Computed values

crystal; functional; B-As bond distance to the departing ligand in the reactant complex [Å]; total Mayer-Wiberg bond order to the leaving ligand; k_rel (relaxed force constant) of the bond undergoing dissociation [N/m]; Σq_Bader over the atoms of the leaving ligand, reactant state [e]; vertical electronic dissociation energy (unrelaxed fragments) [kJ mol⁻¹]
gas-phase reaction BH3(AsH3) → BH3 + AsH3; PBE0-D3(BJ); 2.051; 0.90; 123; 0.16; 138